Computed values

formula & symmetry & system & functional & remark & result \\
\hline
Y2NiAl4Si2 & I4/mmm & - & HSE & - & density of states within about 0.4 eV of the Fermi level 0.272 states/eV per atom \\
Mg2Y2Cu & C2/c & neutral Mg vacancy, 30-atom cell & r²SCAN & - & density of states within about 0.4 eV of the Fermi level 0.821 states/eV per atom \\
CePd2Al2In6 & #12 & - & GGA-PBEsol & doubtful & density of states within about 0.4 eV of the Fermi level 0.922 states/eV per atom \\
r-TiAl$_2$ & - & substitutional cobalt impurity at the aluminum site (next to 8 Al and 4 Ti), 1 in 16 & optB88-vdW & - & density of states within about 0.4 eV of the Fermi level 0.552 states/eV per atom \\
γ-Nb$_4$N$_3$ & - & substitutional magnesium impurity at the niobium site (5-fold site), 25% Mg & GGA-PBEsol & - & density of states within about 0.4 eV of the Fermi level 0.346 states/eV per atom \\
Mg$_2$YSi$_2$ & No. 123 & neutral magnesium vacancy (site 2 of 2), 30-atom cell & GGA-PBEsol & - & density of states within about 0.4 eV of the Fermi level 0.330 states/eV per atom \\
TiTa$_6$W & No. 200 & - & HSE & - & density of states within about 0.4 eV of the Fermi level 0.637 states/eV per atom \\
B11 TiCu & - & - & GGA-PBEsol & - & density of states within about 0.4 eV of the Fermi level 0.599 states/eV per atom \\
Si$_3$C$_2$Ge & No. 31 & neutral silicon-on-germanium antisite, 24-atom cell & GGA-PBEsol & - & density of states within about 0.4 eV of the Fermi level 0.126 states/eV per atom \\
V4CrMn & P4/mmm & neutral Mn-on-V antisite (next to 1 Cr, 4 Mn and 9 V), 24-atom cell & r²SCAN & - & density of states within about 0.4 eV of the Fermi level 0.800 states/eV per atom \\
HfNi$_2$Si$_2$ & No. 139 & substitutional germanium impurity at the silicon site, 1 in 18 & GGA-PBEsol & - & density of states within about 0.4 eV of the Fermi level 0.540 states/eV per atom \\
SrY$_2$Al$_9$ & No. 166 & - & MS-PBEl & - & density of states within about 0.4 eV of the Fermi level 0.419 states/eV per atom \\
Ta3InB2 & P63/mmc & Hf substituting for Ta (3-fold site), 1 in 18 & GGA-PBEsol & - & density of states within about 0.4 eV of the Fermi level 0.295 states/eV per atom \\
Hf$_3$TiMo$_2$C$_4$N$_2$ & No. 5 & - & r2SCAN+SOC & - & density of states within about 0.4 eV of the Fermi level 0.335 states/eV per atom \\
La$_3$Ru$_2$Zn$_9$ & No. 12 & neutral oxygen interstitial, 28-atom cell & r2SCAN+rVV10 & - & density of states within about 0.4 eV of the Fermi level 0.535 states/eV per atom \\
SrCo$_2$C$_2$ & No. 139 & - & AM05 & - & density of states within about 0.4 eV of the Fermi level 0.308 states/eV per atom \\
YTa$_7$Se$_4$ & No. 12 & close pair & vdW-DF2 & - & density of states within about 0.4 eV of the Fermi level 0.593 states/eV per atom \\
Al$_3$N$_2$As & No. 186 & substitutional magnesium impurity at the aluminum site (next to 4 N), 1 in 24 & r²SCAN & - & density of states within about 0.4 eV of the Fermi level 0.070 states/eV per atom \\
Pd$_8$AuSn$_2$ & No. 12 & - & HSE & - & density of states within about 0.4 eV of the Fermi level 0.295 states/eV per atom \\
AlB2-type TaB$_2$ & - & substitutional hafnium impurity at the tantalum site, 1 in 8 & TM & - & density of states within about 0.4 eV of the Fermi level 0.304 states/eV per atom \\
TiHf$_2$NbO$_8$ & No. 1 & - & r²SCAN & - & density of states within about 0.4 eV of the Fermi level 0.249 states/eV per atom; spin polarisation near the Fermi level 79.70 %; largest spin moment on one atom 0.510 μB \\
Y$_5$HfN$_6$ & No. 12 & neutral yttrium vacancy (site 2 of 3), 36-atom cell & HSE & - & density of states within about 0.4 eV of the Fermi level 0.003 states/eV per atom \\
HfTi$_5$N$_6$ & No. 123 & neutral nitrogen vacancy (site 3 of 4), 48-atom cell & GGA-PBEsol & - & density of states within about 0.4 eV of the Fermi level 0.419 states/eV per atom \\
SnPt$_2$STe$_3$Se$_2$ & No. 8 & - & r2SCAN+SOC & - & density of states within about 0.4 eV of the Fermi level 0.211 states/eV per atom \\
Co$_2$NiAl & No. 119 & neutral nickel vacancy, 32-atom cell & r²SCAN & - & density of states within about 0.4 eV of the Fermi level 0.766 states/eV per atom; spin polarisation near the Fermi level -57.88 %; net spin moment of the cell 25.37 μB; largest spin moment on one atom 1.835 μB \\
Co$_4$SiGe$_3$ & No. 8 & - & r²SCAN & - & density of states within about 0.4 eV of the Fermi level 0.613 states/eV per atom; energy of mixing from CoGe and CoSi in the C2/m structure 20.81 meV/atom \\
MgPt$_2$In & No. 123 & substitutional silver impurity at the platinum site, 1 in 16 & MS-PBEl & - & density of states within about 0.4 eV of the Fermi level 0.333 states/eV per atom \\
Pd2CuIn & P4/mmm & neutral B interstitial, 32-atom cell & GGA-PBEsol & - & density of states within about 0.4 eV of the Fermi level 0.294 states/eV per atom \\
Ta10Ga6N & P-31m & Ge substituting for Ga, 1 in 12 & r2SCAN+SOC & doubtful: the average over energy may be far from the value at the Fermi level itself, and can even change the other way & density of states within about 0.4 eV of the Fermi level 0.332 states/eV per atom \\
YRh$_3$B$_2$ & No. 191 & substitutional aluminum impurity at the boron site, 1 in 12 & HSE & doubtful: this method may have relaxed the cell to another structure than the given one & density of states within about 0.4 eV of the Fermi level 0.246 states/eV per atom \\
CsCl-type CoSi & - & substitutional niobium impurity at the cobalt site, 12.5% Nb & HSE & - & density of states within about 0.4 eV of the Fermi level 0.256 states/eV per atom; spin polarisation near the Fermi level 16.25 % \\
Ba$_2$Zn$_4$Ga$_3$Si & No. 115 & neutral gallium vacancy (4-fold site), 30-atom cell & GGA-PBEsol & - & density of states within about 0.4 eV of the Fermi level 0.437 states/eV per atom \\